Calculated properties

With r²SCAN, we obtain for Gd$_6$FeBi$_2$ (P$\bar{6}$2m) a total magnetic moment per atom of 5.12 μB/atom.

With r²SCAN, we obtain for YbMg$_2$Bi$_2$ (P$\bar{3}$m1) a total magnetic moment per atom of 0.00 μB/atom.

Calculations on Cs$_3$MgH$_5$ (I4/mcm) with r²SCAN+rVV10 yield a total magnetic moment per atom of 0.00 μB/atom.

With HSE06, we obtain for Ca$_3$Sb$_2$ (Ia$\bar{3}$) a total magnetic moment per atom of 0.00 μB/atom.

Calculations on SrPdTeO$_6$ (P312) with r²SCAN+rVV10 yield a total magnetic moment per atom of 0.00 μB/atom.

With r²SCAN, we obtain for AgBiOSe (P4/nmm) a total magnetic moment per atom of 0.00 μB/atom.

With r²SCAN, we obtain for Cd$_3$InAlO$_6$ (R3m) a total magnetic moment per atom of 0.00 μB/atom.

Calculations on SrCa$_2$Lu$_6$O$_{12}$ (P$\bar{6}$) with r²SCAN yield a total magnetic moment per atom of 0.00 μB/atom.